DFT results

substitutional Pd at the Ni site 1.4 Å below the Al-terminated NiAl(100) surface by rev-vdW-DF2 -> Pd z-coordinate relative to the top atoms of the clean slab (positive towards vacuum) -1.00 Å, off-centre displacement of the palladium atom 0.36 Å, shortest d(Pd–Al) 2.49 Å, shortest d(Pd–Ni) 2.89 Å, Pd Bader charge -2.07 e, maximum host-atom displacement Δr_max 0.23 Å